First-principles data

compound	symmetry	method	remark	net spin moment [μB per atom]
Cu2Sn2Sr	C2/m	r2SCAN+rVV10	-	0.00
Ni2Si	P-62m	r2SCAN	-	0.00
FeGe2Mn	P21	r2SCAN	-	1.19
BSn3Zr5	P63/mcm	r2SCAN	-	0.00
O5Sc2Zr	Cmcm	r2SCAN	-	0.00
As2ScZr	R-3m	r2SCAN	-	0.00
BCl2KO3Zn2	R32	r2SCAN	-	0.00
Se5Y2	Cmcm	r2SCAN+rVV10	-	0.00
Ca2Mn6ScSi6	I4/mmm	r2SCAN	-	0.00
In5Ir	Pmma	r2SCAN	-	0.00
LaO4Y	Cm	r2SCAN	-	0.00
PdTe	P42/mmc	r2SCAN	-	0.00
1:2 ordered perovskite Ba3CaNb2O9	-	r2SCANh	-	0.00
HfN	P-6m2	r2SCAN	-	0.00
1T-ZrSe2	P-3m1	optB86b-vdW	-	0.00
CuGdO8W2	P-1	r2SCAN+U	the magnetic order is undecided	0.58
Ca2NiRhSn2	Pmc21	r2SCAN	-	0.00
chalcopyrite CaGeN2	-	HSE06+D3	-	0.00
MgN3Ti2	P-3m1	r2SCAN	-	0.00
AgAlCd2S4	I-4	r2SCAN	-	0.00
B2CLaPt2	I4/mmm	r2SCAN+rVV10	-	0.00
Ga8Sb7As	F-43m	r2SCAN+rVV10	-	0.00
Li4NH	I41/a	HSE06	-	0.00
Cs2P2S6	Immm	r2SCAN+rVV10	-	0.00
Th2C	R-3m	r2SCAN	-	0.06
Sb3ZnZr5	P63/mcm	r2SCAN	-	0.00
InAsTe3	P21/c	r2SCAN	-	0.00
NaO3	Imm2	r2SCAN+U	-	0.00
GaPd2	Pnma	r2SCAN	-	0.00
delta-NiIn	Pm-3m	r2SCAN	-	0.00
Y2Te	I4/mmm	r2SCAN+rVV10	the magnetic order is undecided	0.00
CaGe4O9	C2	HSE06	-	0.00